Sn2SeS [Pm] / r2SCAN+rVV10 / highest Γ-point phonon frequency of the simulation cell 244.1 1/cm / mixing energy relative to SnS and SnSe in the P21/m structure 5.861 meV atom⁻¹
BaAcO2Br [I4mm] / r2SCAN / highest Γ-point phonon frequency of the simulation cell 546.9 1/cm